- amorphous Hf0.8Mg0.2O1.8 on monolayer MoS2: r²SCAN (remark: a learned potential made the glass; this method failed its lab check) mass density of the insulator 8.253 g/cm³, electronic contribution to the insulator's dielectric constant 3.931
- AlGaN2(0001) covered by YCu2: r²SCAN interfacial energy per unit area (γ_int) 0.39 J/m²
- AlGaAs2(001) covered by ScRu: r²SCAN with HSE06 band edges (remark: this method failed its lab check) n-type SBH 0.74 eV, p-type SBH 1.00 eV
- monolayer ZrNCl/Tl(10-10): r²SCAN+rVV10 with HSE06 band edges (remark: this method failed a lab check: a barrier's change between two contacts, against spectra) n-type SBH 0.137 eV, p-type SBH 2.744 eV
- Co2Al9(101) [P21/c]/Cu2HgSiSe4(110) [Pmn21]: r²SCAN+rVV10 (remark: this method failed a lab check: work of separation) interface separation energy 1.08 J/m²
- LaScO3(100) [Pnma]/WC(10-10) [P-6m2]: r²SCAN+rVV10 (remark: an idealized interface; this method failed its lab check) relaxed-ion A/C of the interface 0.8 m²/F, ΔEOT in the static (relaxed-ion) limit 0.3 Å
- Ta5Ge3(101) [I4/mcm]/ScAl3N4(010) [Cm] [wurtzite (11-20)]: r²SCAN+rVV10 (remark: this method failed a lab check: work of separation) interface separation energy 2.60 J/m²
- R-3m La2GeI2(0001) on I4/mmm Sr2ZnN2(001): r²SCAN+rVV10 with HSE06 band edges valence band step from Sr2ZnN2 to La2GeI2 -0.16 eV, conduction band step from Sr2ZnN2 to La2GeI2 -1.15 eV